DFT results

Crystal, Space group, System, observed, Functional, Remark, Result
NaCa2YO4, "I41/amd, tetragonal", -, -, r²SCAN, -, cell volume per atom 13.7 Å^3/atom
CaTiV2O7, Pnma, -, -, r2SCAN+U, -, bulk elastic modulus 55 GPa
Y4NiAu3Pb4, "P-43m, cubic", -, -, r²SCAN, -, modulus of elasticity in shear 37 GPa; elastic modulus (E) 97 GPa
Co21Cu6Al25Ge2, "Cmmm, orthorhombic", -, -, r²SCAN, -, bulk elastic modulus 170 GPa
Ti3VO6, "R3, rhombohedral", -, -, r²SCAN, -, ⟨γ⟩_Wulff 1.42 J/m2; Wulff area fraction of the main facet family 47 %; Wulff shape flatness 1.06; elongation ratio of the Wulff shape 1; sphericity Ψ of the equilibrium particle shape 0.94; formation energy at a particle size of 5 nm -2.960 eV/atom
pyrochlore In2Ru2O7, -, (110) surface, -, r²SCAN, -, E_vac − E_VBM 4.87 eV
LiY2I3, "I4/mmm, tetragonal", -, -, HSE, -, "theoretical smallest direct band-gap energy E_g,dir 1.19 eV"
Li3Pd4Sc3Te14, "P3m1, trigonal", -, -, r2SCAN+rVV10, -, crystal density 6.51 g/cm^3; ΔE vs. competing phases 51 meV atom⁻¹; E_coh 3.75 eV/atom; electronic density of states at the Fermi level N(E_F) 0.30 per eV per atom
ScZr3C3Br2, "P2/m, monoclinic", (001) surface, -, r²SCAN, -, E_surf 0.03 J/m2
Cd2GeTe4, I-4, (001) surface, -, r2SCAN+rVV10, -, E_surf 0.47 J/m2
CeCu4Cd, "F-43m, cubic", -, -, r²SCAN, -, formation energy per atom -0.17 eV/atom
FeTi4Ge3O16, "Pmmm, orthorhombic", -, -, r2SCAN+U, -, magnetic moment per atom 0.17 Bohr magnetons per atom
NiMnF4, "P21/c, monoclinic", "ion: F, by: vacancy, directions: 3", -, "r2SCAN+U (on a learned potential's structures, which DFT didn't relax again where its forces were small, with any size correction from that potential's own relaxations)", here with no correction for the supercell's size, fluorine vacancy migration energy for three-dimensional diffusion 0.46 eV
CsCuAl2Te4, Ima2, Ni on Cu's site, -, "the study of a defect (r2SCAN+rVV10, against HSE06's band edges)", -, "defect formation energy E_f (E_F at midgap, most favorable chemical potentials) 0.58 eV"
rock-salt lead telluride, -, (311) surface, -, r²SCAN, -, E_surf 0.30 J/m2
HfV3OF17, "Pc, monoclinic", -, -, r2SCAN+U+rVV10, -, modulus of elasticity in shear 15 GPa; elastic modulus (E) 37 GPa
Ag2CuTaTe4, P-42m, -, -, r²SCAN, -, theoretical band-gap energy 1.36 eV
ScNiGe, Pnma, -, -, r²SCAN, -, modulus of elasticity in shear 68 GPa; elastic modulus (E) 175 GPa
chalcopyrite zinc silicon phosphide, -, -, density 3.39 g/cm³ (X-ray), r²SCAN, -, crystal density 3.41 g/cm^3; ΔE vs. competing phases -156 meV atom⁻¹; E_coh 3.63 eV/atom
TlSbF6, R-3, -, -, r2SCAN+rVV10, -, magnetic moment per atom 0.00 Bohr magnetons per atom
KSr7Bi3Te3, "R3, rhombohedral", (02-21) surface, -, r2SCAN+rVV10, -, E_surf 0.66 J/m2
Sr6Ca2As2Te5, "R-3m, rhombohedral", -, -, r2SCAN+rVV10, -, modulus of elasticity in shear 23 GPa; elastic modulus (E) 58 GPa
YNiAl4, "Cmcm, orthorhombic", -, -, r²SCAN, -, magnetic moment per atom 0.00 Bohr magnetons per atom
LuAl26B54, "P6/mmm, hexagonal", -, -, GGA-PBEsol, -, theoretical band-gap energy 0.00 eV